Simulation summary

crystal, functional, energy relative to the Amm2 structure [meV/atom]
rhombohedral BaO₃Ti, WC, -0.29